cubic diamond (C), Sn–vacancy pair, charge +1, spin 1/2, about C2h symmetry, nucleus: C with 4 C at 1.54 to 1.55 Å, 2.41 Å from the atom with the most spin, mean of 2 alike / r2SCAN on HSE06 geometries (remark: in a test radical the isotropic part was over 25% off the all-electron value) / A_iso(¹³C): 13.8 MHz / anisotropic ¹³C HFC A_aniso (A∥ = A_iso + 2A_aniso): 2.67 MHz
3C-SiC (F-43m), Zn on Si's site, 3C polytype, charge -1, spin 1/2, about C3v symmetry, nucleus: C with 3 Si at 1.86 Å and 1 Zn at 2.19 Å, with the most spin / PBEsol on HSE06 geometries / A_iso(¹³C): 35.1 MHz / anisotropic ¹³C HFC A_aniso (A∥ = A_iso + 2A_aniso): 35.5 MHz / atomic spin population (Voronoi partitioning): 0.378 electrons